r2SCAN+rVV10 predicts that C12H18AgN5O3S (space group Pmn21, #31) has a Bader partial charge averaged over Ag sites of 0.60 e, a Bader partial charge averaged over C sites of 0.32 e, a Bader partial charge averaged over O sites of -1.42 e, a Bader partial charge averaged over N sites of -1.11 e, a Bader partial charge averaged over H sites of 0.11 e and a Bader partial charge averaged over S sites of 3.34 e.
DFT-r2SCAN predicts that HfNb (space group Imma, orthorhombic) has a Bader partial charge averaged over Hf sites of 0.65 e and a Bader partial charge averaged over Nb sites of -0.65 e.